{"compound": "Bi1 Br8 Cs1 Pb2", "space_group": "P2/m, monoclinic", "method": "r2SCAN+rVV10", "Bi–Br nearest-neighbor distance [Å]": 2.86, "Pb–Br nearest-neighbor distance [Å]": 2.96, "Cs–Br nearest-neighbor distance [Å]": 3.44}
{"compound": "Al5 Sb1 Sr5", "space_group": "P-6m2, hexagonal", "method": "r²SCAN", "absorption cross section per unit volume of a small sphere in water from 400 to 700 nm [μm²/μm³]": 16, "absorption cross section per unit volume of a small sphere in water from 700 to 1350 nm [μm²/μm³]": 4.1}
{"compound": "As4 Cu2 Ge1 Sn1", "space_group": "I-4, tetragonal", "method": "r²SCAN", "CIE L*": 62, "CIE 1976 a* coordinate": 2, "CIELAB b* (+ yellow, − blue)": -4, "C* (CIELAB color)": 4}
{"compound": "CsInF4·2H2O", "space_group": "C2/c", "method": "r²SCAN", "bulk modulus K [GPa]": 26}
{"compound": "Cl2 O8 Pr2 Ti3", "space_group": "Pbcn, orthorhombic", "method": "r2SCAN shifted to the HSE06 gap", "remark": "4f levels left out", "direct absorption onset at α = 1 μm⁻¹ [eV]": 4.73, "calculated E_onset − E_g [eV]": 0.02, "direct absorption onset at α = 10 μm⁻¹ [eV]": 5.30, "optical absorption coefficient for vertical transitions at a wavelength of 589 nm [per μm]": 0.00, "limiting efficiency of a 0.5-micrometre-thick solar cell based on the direct absorption spectrum [%]": 0.0}
{"compound": "Ge1 Li2 Sr1 Te4", "space_group": "I-42m, tetragonal", "method": "HSE06", "calculated min. direct gap [eV]": 0.74, "calculated E_g (with SOC) [eV]": 0.74, "calculated lowest direct energy gap with spin–orbit effects [eV]": 0.74}
{"compound": "Bi1 La4 Se2 Sn1", "space_group": "P2/m, monoclinic", "method": "r2SCAN+rVV10", "CIE L*": 65, "CIE 1976 a* coordinate": -3, "CIELAB b* (+ yellow, − blue)": 1, "C* (CIELAB color)": 3}
{"compound": "C20H22CuO4", "space_group": "P-1, triclinic", "method": "r2SCAN+rVV10", "density of states effective mass for electrons [m_e]": 16, "effective density of states at the conduction band edge at 300 K [cm^-3]": 1.6e+21, "energy separation to the next conduction band of the same spin [eV]": 0.52, "spin splitting between the conduction band edges [eV]": 0.53, "hole effective mass [m_e]": 2.9, "m_h* (DOS) [m_e]": 5.3}
{"compound": "ZrTa3Ru4", "space_group": "Pmmm", "method": "r²SCAN", "unscreened intraband plasma energy [eV]": 4.53, "minimum unscreened ħω_p over polarizations [eV]": 3.87, "position of the lowest plasmon resonance [eV]": 15.68, "solar absorptance of an opaque sample [%]": 42, "visible transmittance T_vis at a film thickness of 10 nm [%]": 21, "spectral width of the hyperbolic regime [eV]": 0.00}
{"compound": "Ca1 Ga1 Ir1 Zn1", "space_group": "Amm2, orthorhombic", "method": "r²SCAN", "ω_p [eV]": 3.80, "root mean square (RMS) electron velocity on the Fermi surface [×10⁵ m/s]": 5.45, "interconnect figure of merit ρλ [×10⁻¹⁶ Ω m²]": 20.7, "ω_p,min [eV]": 1.81, "maximum plasma energy ħω_p [eV]": 4.64, "resistivity–mean free path product along the best axis [×10⁻¹⁶ Ω m²]": 13.4}
{"compound": "C1 Ti1 Zr1", "space_group": "C2/m, monoclinic", "method": "r²SCAN", "ρλ product along the least favorable axis [×10⁻¹⁶ Ω m²]": 24.8}
{"compound": "C13H13ClO5", "space_group": "C2, monoclinic", "method": "r2SCAN+rVV10", "energy above hull (E_hull) [meV per atom]": 221, "cohesive energy E_c [eV atom⁻¹]": 4.92, "calculated density [g/cm3]": 1.55}
{"compound": "B4 Fe1 Gd1", "space_group": "Pbam, orthorhombic", "method": "r²SCAN", "volume [Å^3/atom]": 10}
{"compound": "In1 N2 Sn1 Y4", "space_group": "P-6m2, hexagonal", "method": "r²SCAN", "electric field gradient (EFG) V_zz at nitrogen nuclei [×10²¹ V/m²]": 0.20, "asymmetry parameter of the electric field gradient at N": 0.00, "magnitude of C_Q(N) [MHz]": 0.101, "highest nuclear quadrupole resonance frequency of nitrogen [MHz]": 0.076}
{"compound": "Rb2Ag2ZrSe4", "space_group": "C222", "method": "r2SCAN+rVV10", "Rb 4p PDOS per atom integrated over occupied states": 6.0, "mean energy of the filled rubidium 4p states measured from the valence band edge [eV]": -10.96, "Ag 4d PDOS per atom integrated over occupied states": 9.8, "mean energy of the filled silver 4d states measured from the valence band edge [eV]": -3.59, "Zr 4d PDOS per atom integrated over occupied states": 2.9, "Se 4p PDOS per atom integrated over occupied states": 4.8}
{"compound": "Ga1 Sr3 Zn1", "space_group": "Cmcm, orthorhombic", "method": "r2SCAN+rVV10", "mean atoms-in-molecules (AIM) charge on Sr [e]": 1.11, "mean atoms-in-molecules (AIM) charge on Zn [e]": -1.45, "mean atoms-in-molecules (AIM) charge on Ga [e]": -1.88}
{"compound": "Br2 Cd1 Ga2 I2", "space_group": "C2/m, monoclinic", "method": "r2SCAN+rVV10", "formation energy from the elements [eV atom⁻¹]": -0.6}
{"compound": "Er2AlSi2", "space_group": "Immm", "method": "r²SCAN", "density of states at the Fermi level [per eV per atom]": 0.45}
{"compound": "Cu3 Ni1", "space_group": "Imm2, orthorhombic", "method": "r²SCAN", "density of states at the Fermi level [per eV per atom]": 0.49}
{"compound": "Cr1 Gd1 O1 Se2", "space_group": "C2/m, monoclinic", "system": "recoil-free γ-ray resonance absorption by gadolinium-155", "method": "r²SCAN", "isomer shift δ at the Gd site referred to a source embedded in SmPd3 [mm/s]": 0.59, "electric quadrupole interaction parameter eQV_zz for gadolinium [mm/s]": 8.07, "electric field gradient (EFG) V_zz at gadolinium nuclei [×10²¹ V/m²]": 18.3, "asymmetry parameter of the electric field gradient at Gd": 0.12}
{"compound": "B1 Ni1 Ti1", "space_group": "Cmcm, orthorhombic", "method": "r²SCAN", "absorption cross section per unit volume of a small sphere in water from 400 to 700 nm [μm²/μm³]": 11, "absorption cross section per unit volume of a small sphere in water from 700 to 1350 nm [μm²/μm³]": 5.0}
{"compound": "MgZrRuRh", "space_group": "F-43m", "method": "r²SCAN", "volume [Å^3/atom]": 16}
{"compound": "Bi1 O4 Yb1", "space_group": "P2/c, monoclinic", "method": "r²SCAN", "hole effective mass at 12° from [10−1] [m_e]": 2.7, "hole effective mass at 10° from [101] [m_e]": 4.6, "hole mass along the b-axis [m_e]": 47}
{"compound": "F2 O4 Rb5 V1", "space_group": "Amm2, orthorhombic", "method": "r2SCAN shifted to the HSE06 gap", "long-wavelength refractive index": 1.62, "optical dielectric constant": 2.63, "index of refraction at 589 nm": 1.64, "Δn (long-wavelength limit)": 0.004, "double refraction for 589 nm light": 0.004, "Abbe number V_d": 36}